Q: What does HSE06 give for Sb substituting for Pd in MoSi2-type Ti2Pd in I4/mmm (1 in 9)?
A: The DOS within ~0.4 eV of EF is 0.500 states/eV per atom.

Task: estimate the r2SCAN+SOC result for monoclinic intermetallic Ba₄AuAg₂ (110) in C2/m (13.8 Å thick film) (remark: doubtful: it includes the strain energy of another functional's geometry).
Answer: surface energy γ 0.51 J/m2